DFT results

We ran r2SCAN meta-GGA on a TaLiO₃(011) slab (Pnma, no. 62) and found that its energy of adsorption E_ad of H bound to an anion is 0.79 eV.

When a Ti₄MnNiZnMgO₁₂(010) slab (P1, no. 1) is calculated with r²SCAN+U, the energy of adsorption E_ad of H bound to an anion is 0.31 eV.

When a V₂Co₂O₇(101̄) slab (P2₁/c, no. 14) is calculated with r²SCAN+U, the energy of adsorption E_ad of H bound to an anion is -0.45 eV.

We ran r2SCAN meta-GGA on a palmierite-type V₂Sr₃O₈(011̄5) slab and found that its energy of adsorption E_ad of H bound to an anion is 0.36 eV.

When a V₄CaO₁₀(010) slab (Pmm2, no. 25) is calculated with r²SCAN+U, the energy of adsorption E_ad of H bound to an anion is -0.88 eV.

We ran r²SCAN+U on an orthorhombic MnTmO₃(100) slab and found that its energy of adsorption E_ad of H bound to an anion is -0.74 eV.

When a VBa₃O₅(112) slab (I4/mcm, no. 140) is calculated with r²SCAN+U, the energy of adsorption E_ad of H bound to an anion is -0.29 eV.

When the (010) surface of GeV3O9 (Cc) is calculated with r²SCAN+U, the energy of adsorption E_ad of H bound to an anion is -1.16 eV.

When the (001) surface of Zn2V4O9 (C2/c) (on: anion) is calculated with r²SCAN+U, the energy of adsorption E_ad of H bound to an anion is -0.30 eV.

We ran r2SCAN meta-GGA on the (100) surface of HoAsO4 (I41/amd) and found that its energy of adsorption E_ad of H bound to an anion is 0.66 eV.

When a BiSr₂SbO₆(011̄2) slab (R3̄, no. 148) (on: anion) is calculated with r2SCAN meta-GGA, the energy of adsorption E_ad of H bound to an anion is -0.71 eV.